Relaxed structures from a DFT study of the recoil ejection of Si from the surface of α-cristobalite SiO2(101) with 4.9 single silanols per nm², then modified (OH replaced by Cl: 1.2 per nm²)

They can include metastable forms, forms that only their symmetry keeps from distorting, and reference structures, such as a clean host or a free molecule. Many lattices were held, and may come from another functional. Learned potentials proposed many of the starting structures, and made any amorphous part.

A slab (2 Cl, 14 H, 62 O and 32 Si atoms), relaxed in r2SCAN with the first 40 atoms held:
110
Lattice="12.8567 0 0 -2.0524 12.6918 0 0 0 22.6" pbc="T T F"
H 7.08 2.814 2
H 3.353 5.987 2
H -0.375 9.16 2
H 8.755 12.333 2
H 1.73 0.184 2.474
H 10.859 3.357 2.474
H 7.132 6.53 2.474
H 3.405 9.703 2.474
O 5.86 1.102 3.332
O 2.133 4.275 3.332
O 11.262 7.448 3.332
O 7.535 10.621 3.332
Si 6.589 2.542 3.355
Si 2.862 5.715 3.355
Si -0.866 8.888 3.355
Si 8.264 12.061 3.355
Si 2.254 0.295 3.843
O 9.267 0.518 3.773
Si 11.383 3.467 3.843
O 5.539 3.691 3.773
Si 7.656 6.64 3.843
O 1.812 6.864 3.773
Si 3.929 9.813 3.843
O 10.941 10.037 3.773
O 0 2.816 3.898
O 9.129 5.989 3.898
O 5.402 9.162 3.898
O 1.675 12.335 3.898
Si 5.232 0.017 4.345
O 2.383 1.84 4.29
Si 1.505 3.19 4.345
O 11.512 5.013 4.29
Si 10.634 6.363 4.345
O 7.785 8.186 4.29
Si 6.907 9.536 4.345
O 4.058 11.358 4.29
O 7.806 2.577 4.414
O 4.078 5.75 4.414
O 0.351 8.923 4.414
O 9.481 12.096 4.414
Si 9.108 1.722 4.852
O 10.408 2.676 4.856
Si 5.377 4.891 4.856
O 6.678 5.847 4.856
Si 1.647 8.063 4.858
O 2.949 9.02 4.859
Si 10.774 11.237 4.853
O -0.773 12.184 4.86
O 1.532 3.824 5.829
O 10.667 7 5.826
O 6.895 10.146 5.845
O 5.228 0.6 5.857
O 10.533 10.679 6.349
O 8.954 1.17 6.363
O 5.206 4.312 6.356
O 1.456 7.493 6.358
O 9.215 5.35 7.242
Si 4.635 0.406 7.344
O 0.181 2.119 7.275
Si 0.907 3.565 7.289
Si 10.014 6.755 7.276
Si 6.289 9.938 7.327
O 5.466 8.549 7.365
O 1.792 11.686 7.427
O 9.005 7.955 7.64
O 3.633 1.616 7.705
O -0.143 4.733 7.657
O 5.318 11.176 7.704
Si 9.473 1.399 7.883
Si 5.709 4.533 7.884
Si 1.946 7.65 7.897
Si 11.06 10.832 7.871
O -0.327 10.17 7.981
O 10.933 0.768 8.12
O 7.178 3.908 8.118
O 3.417 7.035 8.097
O 5.823 6.098 8.235
O 9.587 2.961 8.261
O 2.048 9.214 8.305
O -1.629 12.383 8.287
O 5.825 0.442 8.442
Si 12.484 1.09 8.404
O 2.078 3.618 8.403
Si 8.713 4.311 8.382
O 11.176 6.742 8.402
Si 4.944 7.439 8.431
O 7.479 9.942 8.418
Si 1.175 10.556 8.398
Si 3.397 2.783 8.81
Si -0.373 5.874 8.786
Si 8.778 9.063 8.801
Si 5.125 12.332 8.817
O 8.424 0.654 8.855
O 4.675 3.764 8.862
O 0.904 6.862 8.85
O 10.054 10.056 8.866
O -0.162 1.762 9.873
O 8.912 4.994 9.851
O 5.046 7.984 9.948
H 0.736 1.724 10.24
H 9.811 4.956 10.214
O -0.725 5.182 10.217
O 8.462 8.347 10.222
O 3.034 2.151 10.264
H 8.704 7.418 10.338
H 5.909 8.229 10.307
Cl 1.189 11.251 10.314
H -0.353 4.312 10.411
H 3.596 1.465 10.64
Cl 4.935 11.542 10.667
